hexagonal perovskite rubidium nickel trichloride by r2SCAN meta-GGA → a 6.970 angstrom, lattice parameter c 5.884 angstrom [experiment: a = 6.95, c = 5.9 Å (298 K)]
rhombohedral gallium(III) phosphide (GaP) (R3m), cadmium incorporated on the gallium sublattice, under +1.6% of biaxial strain in the (111) plane, 1 in 16 by DFT (PBE) → theoretical maximum bandgap in the neighbourhood of the Fermi energy 1.182 eV, theoretical E_gap (HOMO-LUMO) 0.000 eV [experiment: undoped GaP (zincblende, F-43m): band gap = 2.3 eV (300 K)]
CdHgZn2S4 (Cm), neutral S vacancy (next to 3 Cd and 1 Zn), under +1% of biaxial strain in the (10-10) plane, 32-atom cell, from the pure elements by DFT (PBE) (remark: doubtful: it includes the strain energy of another functional's geometry) → formation energy 2.14 eV
rhombohedral SnPbSTe (R3m), gallium incorporated on the lead sublattice, 25% Ga by DFT (PBE) (remark: doubtful) → total spin magnetic moment of the cell 0.498 μB, largest atomic spin magnetic moment 0.087 μB
HfZr2S6 (P-3m1), (11-20) surface, 9.4 Å film by DFT-LDA → IP 5.24 eV
HfCoNiSi2 (C2/m), neutral Co-on-Hf antisite, 30-atom cell, from the pure elements by DFT (PBEsol) → formation energy 3.61 eV
orthorhombic ordered Ge0.5Sn0.5O2 (100) (Cmmm), 6.5 Å film by DFT (PBE) → electron affinity χ 7.06 eV
GeSSe, neutral Ge vacancy in a sheet, under -1% of biaxial strain in its plane, 36-atom cell by DFT-LDA (remark: doubtful) → total spin magnetic moment of the cell 0.006 μB
Bi2Sb4Te9, neutral tellurium vacancy (site 8 of 9) in a sheet, 30-atom cell by r2SCAN meta-GGA (remark: doubtful) → electron affinity χ 4.30 eV
orthorhombic VNb3O8 (C222) by DFT-LDA → crystal density 5.763 g cm⁻³, mean nearest-neighbour distance 1.949 angstrom, a 5.556 angstrom, b-axis lattice constant 8.542 angstrom, lattice parameter c 5.557 angstrom, average nearest-neighbor distance around Nb (CN = 6) 2.011 angstrom
monoclinic In4N3Br3 (Cm) by DFT (PBEsol) → average nearest-neighbor distance around Br (CN = 2) 2.806 angstrom
monoclinic Al3Li5Ca4 (P2/m) by DFT-LDA → N(E) within ~0.4 eV of E_F 0.607 states/eV per atom
rhombohedral ordered Cd0.5Zn0.5S0.5Se0.5 (11-20) (R3m), 8.2 Å film by PBEsol+D3(BJ) → IP 5.88 eV
NaZnAs (P4/nmm) by PET-OMat-S (machine-learned potential) → cell volume per atom 21.0 Å3/atom
rhombohedral ordered Cd0.5Hg0.5Se0.5Te0.5 (11-20) (R3m), 8.9 Å film by PBE+D3 → electron affinity χ 4.14 eV
monoclinic Ga4N3Cl3 (Cm), 2D sheet, 2 layers by DFT-LDA (remark: doubtful) → electron affinity χ 5.56 eV
ordered Sb2S1.5Se0.5Te, 2D sheet by DFT (PBEsol) (remark: doubtful) → IP 5.18 eV
rhombohedral cesium monoxide (Cs2O) (R-3m), (11-20) surface plane, 8.5 Å film by PBE0@PBE → theoretical band gap 2.58 eV [experiment: Cs2O (R-3m): band gap = 2.0 eV (n-type)]
hexagonal NbNaS2 (10-10) (P6_3/mmc), 5.9 Å film by DFT (PBE) → IP 4.24 eV
CuSn4 (Ccce) by DFT (PBE) → Debye temperature derived from elastic moduli 166.2 K
half-Heusler FeTaSb (110), 18.9 Å film by DFT (PBE) (remark: doubtful) → vacuum work function 4.19 eV
double perovskite barium magnesium tungstate (Fm-3m), neutral barium vacancy, 30-atom cell by BLYP → total spin magnetic moment of the cell 2 μB, largest atomic spin magnetic moment 0.227 μB
hexagonal MoSSe (P-6m2), neutral selenium vacancy, 24-atom cell, from the pure elements by rev-vdW-DF2 → formation energy 2.72 eV
orthorhombic PbSiGe2 (100) (Pmn2_1), 8.4 Å film by DFT (PBE) → surface energy σ 0.67 J m-2
Rb2SbCl6 (Fm-3m), S substituting for Cl, 1 in 24 by DFT (PBEsol) → energy of substitution 1.66 eV
CdI2-type manganese diiodide, 2D sheet, 3 layers by DFT-LDA (remark: not the ground state) → net magnetization 1.67 μ_B/atom
Li3P (P6/mmm) by r²SCAN+D3(BJ) → directionally averaged hole effective mass (harmonic mean) 0.682 m_e
perovskite gadolinium scandium oxide (100), 5.8 Å film by DFT (PBE) → electron affinity χ 2.79 eV
cubic PbTiBa2O6 (Fm-3m), nitrogen incorporated on the oxygen sublattice, 16.7% N by RPBE → total spin magnetic moment of the cell 1 μB, largest atomic spin magnetic moment 0.292 μB
orthorhombic WNb3Si8 (Immm), neutral niobium vacancy (site 2 of 2), 36-atom cell by DFT (PBE) → N(E) within ~0.4 eV of E_F 0.407 states/eV per atom
monoclinic WSSe (Pm), 2D sheet, 4 layers by DFT (PBE) (remark: doubtful) → electron affinity χ 3.71 eV
LiNbS3 (R-3), (11-20) surface, 6.1 Å film by HSE06@PBE → theoretical direct band gap 2.149 eV